Computed values

Formula & Space group & System & Method & Remark & Result \\
\hline
VPdPt & Fmm2, orthorhombic & - & r2SCAN+SOC & doubtful: it includes the strain energy of another functional's geometry & E_f -0.45 eV atom⁻¹ \\
COSe & R3m & - & LDA & - & harmonic mean of the directional hole effective masses 1.970 m_e \\
ZrSeTe & P2₁/m, monoclinic & - & r2SCAN+D3(BJ) & - & unit cell dimension a 6.586 angstrom; b-axis lattice constant 3.891 angstrom; unit-cell parameter c 6.735 angstrom; ρ_calc 5.734 g cm⁻³; mean nearest-neighbor separation 2.752 angstrom; cell angle beta (conventional cell) 91.76 ° \\
C4Cl3CoO4Pb & R3 & on the lattice of C4Cl3CoO4Sn & HSE06+D3 & without LO-TO splitting & highest phonon wavenumber at q = 0 (without LO–TO splitting) 2236 cm⁻¹ \\
CaIn₂Te₄ & I422, tetragonal & - & GGA-PBEsol & - & cell volume per atom 32.4 Å³/atom \\
GaBiS₂ & C2/c, monoclinic & - & LDA & doubtful: it includes the strain energy of another functional's geometry & E_f -0.55 eV atom⁻¹ \\
MnAlB & Cmmm, orthorhombic & - & r2SCAN+rVV10 & - & E_f -0.29 eV atom⁻¹ \\
RuCo₂NiSi₂ & P3m1, trigonal & - & GGA-PBEsol & - & elastic stiffness coefficient c44 73.78 GPa; ν_VRH 0.382; longitudinal wave velocity of the polycrystalline aggregate 6.335 km s⁻¹; vt (polycrystal) 2.769 km s⁻¹; Debye temperature from elastic wave velocities 418.2 K \\